| crystal | space group | method | formation enthalpy [eV/atom] |
|---|---|---|---|
| AgHf₂S₄ | No. 227 | r²SCAN+SOC | -1.5 |
| AlPd₆La₂ | No. 164 | PET-OMat-S (machine-learned potential) | -0.9 |
| VMn₂Ca₂O₈ | No. 5 | r²SCAN | -2.7 |
| CoVSi | No. 186 | GGA-PBEsol | -0.6 |